Ga3AlN3Sb [Cm] (-1.2% biaxial strain in the (001) plane) was studied in PET-OMat-S (machine-learned potential), where its volume equals 14.9 Å³/atom.